Simulation summary

* amorphous InGaZnO4 (cooled at 3 K/ps), Zn atom (with a share of the trapped electrons; neighbours O at 1.97, 1.99 and 2.17 Å; nearest metal Ga at 2.66 Å; 1.49 Å from the defect) at an O vacancy (charge 0; the missing O was bonded to 1 Ga and 2 Zn; nearest metals Zn at 1.5 Å, Ga at 1.7 Å, Zn at 1.9 Å, Zn at 3.2 Å and Zn at 3.5 Å): r2SCAN meta-GGA (remark: a learned potential made the glass) n$_{s}$(defect) − n$_{s}$(no defect) within the same atom's sphere 0.05